Calculated properties

When HfZr5AlAs2 in Amm2, #38 is calculated with DFT (r2SCAN), the average distance between Hf and its 11 nearest neighbours is 3.105 Å.